Simulation summary

| compound | system | theory | remark | N 1s binding energy (referenced to the vacuum level of the adsorbate-free surface, calibrated to one measured line) [eV] | N 1s chemical shift referenced to the substrate's own N 1s line [eV] |
|---|---|---|---|---|---|
| clean (0001) surface of β-Si<sub>3</sub>N<sub>4</sub> | surface N atom (bonded to H and 2 Si; 0.4 Å below the adsorbate-free surface's top heavy atom) beside reacted SiMe3(NMe2) (split into C4H11NSi (on N and Si), H (on N) and CH3 (on Si)), coverage 0.67 per nm² | PBEsol ΔSCF on r²SCAN+rVV10 geometries | its lab check passed, but had no case like this; the surface is metastable, as it has a lower form; other products may be lower | 403.84 | 1.03 |